Computed values

| compound | case | functional | remark | result |
|---|---|---|---|---|
| bare Cu(111) | reaction Ru(tmm)(CO)3 → Ru(tmm)(CO)2* + CO* (Ru(tmm)(CO)3 = tricarbonyl(trimethylenemethane)ruthenium) at a full inhibitor layer of imidazole (bound by imidazole → C3H3N2* + ½ H2; 6.1 per nm²), 1.48 nm² cell, gas at 10 Pa | transition-state theory on optB88-vdW//r2SCAN+rVV10 | not checked against measurements; a higher saddle may lie on the way; a surface atom is drawn up, over an unknown barrier; from a constrained structure, not a true saddle; with estimated vibrations | Arrhenius Ea of the reaction from the adsorbed state at 250 °C 2.45 eV; lg(k/s⁻¹) for the reaction starting from the adsorbed state, 250 °C -11.0; log10 of the forward turnover frequency in s⁻¹ at 250 °C, neglecting the reverse reaction -20.0 |
| clean CoSi2(111) whose top three atomic planes are Si, Co and Si, in that order | reaction Mo(CO)6 → Mo(CO)5* + CO*, A = 1.10 nm² per cell | r2SCAN+rVV10 | other bonds change too | dTS(Mo–C) of the bond cleaved in the reaction 2.86 Å; lower limit on the imaginary-mode wavenumber at the TS 73 1/cm; zero-point energy correction to the transition-state energy relative to the separated reactants 0.00 eV |
| hydroxylated monoclinic ZrO2(-111), with 4.5 bridging OH per nm², carrying the product of Ru(C6H6)(chd) → Ru(C6H6)* + chd | H2 adsorbed, 1.33 nm² cell, gas at 10 Pa | transition-state theory on HSE06-D3(BJ)//r2SCAN+rVV10 | not checked against measurements | log10(θ) at adsorption-desorption equilibrium for the intact molecule, 250 °C, reactions ignored -8.0 |
| OH-terminated a-WO3 (4.1 OH/nm²) as a model for tungsten native oxide | reaction O-H* + Ru(EtCp)(dmpd) → O-Ru(dmpd)* + EtCpH (Ru(EtCp)(dmpd) = (2,4-dimethylpentadienyl)(ethylcyclopentadienyl)ruthenium), A = 1.46 nm² per cell | optB88-vdW//r2SCAN+rVV10 | not checked against measurements; one patch of a glass that a learned potential made | E(adsorbed products) − E(separated reactants) -0.77 eV; reaction energy including product desorption, relative to the separated reactants 0.04 eV; reaction energy for desorption of the gaseous product 0.81 eV |